Simulation summary

Compound  System  Theory  Remark  Result
fluorinated monoclinic HfO₂(-111) with 18.3 × 10¹⁴ F atoms/cm²  one impact of a neutral 25 eV Ar atom, incident along the normal, aimed at a point 0.1 Å from the highest atom, which is F, on a line that passes 0.08 Å from F 1.8 Å above the top and 0.69 Å from Hf at the top, slab at 0 K  r²SCAN molecular dynamics  the total energy wasn't well conserved; one trajectory, not a mean  end-of-run kinetic energy of the non-escaping atoms at t = 393 fs 6.85 eV; rise in the system's potential energy when the run ends at 393 fs 8.67 eV; accumulated damping loss E_damp to the surrounding solid at the last time step (t = 393 fs) 9.89 eV
graphite cut parallel to the (0001) plane  one impact of a neutral 36 eV Ar atom, incident along the normal, on a line that passes 0.08 Å from C at the top and 1.36 Å from C at the top, slab at 0 K  r²SCAN molecular dynamics  one trajectory, not a mean  end-of-run kinetic energy of the non-escaping atoms at t = 176 fs 11.38 eV; rise in the system's potential energy when the run ends at 176 fs 9.98 eV; accumulated damping loss E_damp to the surrounding solid at the last time step (t = 176 fs) 5.38 eV
bare W(100)  one impact of a neutral 8 eV He atom, incident along the normal, on a line that passes 1.41 Å from W at the top and 1.74 Å from W at the top, slab at 0 K  r²SCAN molecular dynamics  the total energy wasn't well conserved; the error in the total energy is over a tenth of the energy lost; one trajectory, not a mean  end-of-run kinetic energy of the non-escaping atoms at t = 115 fs 0.34 eV; rise in the system's potential energy when the run ends at 115 fs 0.30 eV; accumulated damping loss E_damp to the surrounding solid at the last time step (t = 115 fs) 0.03 eV
pristine platinum (111) surface  one impact of a neutral 14.3 eV Xe atom, approach at 45° from perpendicular, extrapolated incoming path passing two first-layer Pt atoms at 1.53 and 1.54 Å, target temperature 0 K  r²SCAN molecular dynamics  one trajectory, not a mean  end-of-run kinetic energy of the non-escaping atoms at t = 335 fs 2.53 eV; rise in the system's potential energy when the run ends at 335 fs 1.67 eV; accumulated damping loss E_damp to the surrounding solid at the last time step (t = 335 fs) 1.62 eV